Within derived from HSE06, and from the study of self-trapping (r2SCAN+rVV10, with the carrier's self-interaction removed), with any spin-orbit correction, C2O3F2 (No. 19) is found to have a computed energy gap, corrected for any spin-orbit coupling, minus the depth of the self-trapped hole (STH) state measured from the VBM of 4.63 eV.